{"formula": "KCuS", "sg": "P6₃/mmc", "case": "neutral vacant potassium site, cell size N_atoms = 24", "xc": "PBEsol", "computed widest gap in the density of states around E_F [eV]": 0.657, "computed energy of the lowest unoccupied state relative to the highest occupied state [eV]": 0.000}
{"formula": "HfZr₃Ti₄N₈", "sg": "R3m", "case": "substitutional vanadium on the titanium site (site 3 of 4), 8.33% V substitution", "xc": "r2SCAN", "lattice parameter a [Å]": 3.120, "c lattice constant [Å]": 60.94, "average bond length at the dopant site (6 nearest neighbors) [Å]": 2.164, "per-atom volume change ΔV/V_0 [%]": -0.328}
{"formula": "YAlC(110)", "sg": "Cmcm", "case": "slab thickness = 16.2 Å", "xc": "rMS-RPBEl", "work function φ [eV]": 2.99}
{"formula": "AlBN₂", "sg": "P4̄m2", "case": "neutral vacant boron site, cell size N_atoms = 32", "xc": "PBEsol+SOC", "remark": "doubtful: the cell, or its vacuum, may be too small for this result", "total spin moment m_s of the cell [μ_B]": 0.499, "maximum local spin moment [μ_B]": 0.166}
{"formula": "PdNi7", "sg": "R-3m", "xc": "optPBE-vdW", "net magnetic moment μ [μ_B/atom]": 0.58}
{"formula": "CoAl₂", "sg": "P4/mmm", "case": "substitutional tin on the aluminum site, 1 in every 16 substituted", "xc": "LDA", "density of electronic states g(E) within roughly 0.4 eV on either side of the Fermi level [states/eV per atom]": 0.481}
{"formula": "YRuAl₁₁", "sg": "P1̄", "xc": "mBEEF", "density of electronic states g(E) within roughly 0.4 eV on either side of the Fermi level [states/eV per atom]": 0.389}
{"formula": "Ag₃SF₂(010)", "sg": "Immm", "case": "slab thickness = 7.3 Å", "xc": "optB88-vdW", "density of electronic states g(E) within roughly 0.2 eV on either side of the Fermi level [states/eV per atom]": 0.288}
{"formula": "Si₂Sb₂TeS₅", "sg": "P1", "xc": "rev-vdW-DF2", "crystallographic density D_x [g cm⁻³]": 3.913, "mean nearest-neighbour distance [Å]": 2.317, "lattice parameter a [Å]": 6.519, "unit-cell parameter b [Å]": 6.589, "c lattice constant [Å]": 7.619, "mean nearest-neighbour (NN) separation for tellurium [Å]": 2.542}
{"formula": "Ir₂RhAl₃", "sg": "P4/mmm", "case": "neutral vacant rhodium site, 24-atom supercell, elemental reference states", "xc": "MACE-MPA-0 (machine-learned potential)", "formation energy [eV]": 2.15}
{"formula": "RaGa₂Br₆", "sg": "R3", "case": "nanosheet, 4-layer", "xc": "r2SCAN+D3(BJ)+SOC", "m_e* [mₑ]": 1.02}
{"formula": "Zr₄NiS₈(100)", "sg": "C2/m", "case": "slab thickness = 8.4 Å", "xc": "PET-OMat-S (machine-learned potential)", "surface energy γ [J m-2]": 1.21}
{"formula": "Mn₃N(112̄0)", "sg": "P6̄m2", "case": "slab thickness = 6.4 Å", "xc": "PBEsol", "remark": "doubtful", "net magnetic moment μ [μ_B/atom]": 0.60}
{"formula": "SrPd₄Si₂", "sg": "P4₂/mnm", "xc": "r2SCAN", "lattice parameter a [Å]": 7.953, "c lattice constant [Å]": 3.756, "crystallographic density D_x [g cm⁻³]": 7.960, "mean nearest-neighbour distance [Å]": 2.549, "shortest interatomic distance [Å]": 2.464}
{"formula": "MoAs", "sg": "P3m1", "xc": "HISS", "density of electronic states g(E) within roughly 0.4 eV on either side of the Fermi level [states/eV per atom]": 0.340}
{"formula": "HfNb2C3", "sg": "P-3m1", "case": "Ta substituting for Nb, 1 in 8", "xc": "PBEsol", "density of electronic states g(E) within roughly 0.4 eV on either side of the Fermi level [states/eV per atom]": 0.305}
{"formula": "Ge3BiGaTe6", "sg": "Cm", "xc": "rVV10", "remark": "doubtful: the average over energy may be far from the value at the Fermi level itself, and can even change the other way", "density of electronic states g(E) within roughly 0.4 eV on either side of the Fermi level [states/eV per atom]": 0.370}
{"formula": "Ca₂AlGeAs", "sg": "P1̄", "xc": "r2SCANh", "computed widest gap in the density of states around E_F [eV]": 0.538, "computed energy of the lowest unoccupied state relative to the highest occupied state [eV]": 0.538}
{"formula": "Ag₄Pt₅", "sg": "I4/mmm", "xc": "mBEEF", "formation energy from the elements [eV per atom]": 0.08}
{"formula": "Mn₄FePtNi₄(110)", "sg": "P4mm", "case": "slab thickness = 8.2 Å", "xc": "r2SCAN", "surface energy γ [J m-2]": 2.03}
{"formula": "Ti₄NbCo₅", "sg": "P4/mmm", "xc": "r2SCAN", "remark": "doubtful", "softest optical mode frequency at q = 0 (negative if unstable) [cm⁻¹]": 76.04}
{"formula": "MoIr₃", "sg": "P6₃/mmc", "case": "substitutional niobium on the molybdenum site, 25% Nb substitution", "xc": "r2SCAN", "lattice parameter a [Å]": 5.513, "c lattice constant [Å]": 4.403, "average bond length at the dopant site (12 nearest neighbors) [Å]": 2.748, "per-atom volume change ΔV/V_0 [%]": 0.720}
{"formula": "NbW₃Se₄Te₄", "sg": "P3m1", "xc": "rVV10", "remark": "doubtful", "density of electronic states g(E) within roughly 0.4 eV on either side of the Fermi level [states/eV per atom]": 0.290}
{"formula": "LaCoNiAs₂", "sg": "Cmme", "case": "substitutional silicon on the arsenic site (4-fold site), 1 in every 12 substituted", "xc": "r2SCAN", "substitutional energy [eV]": 0.30}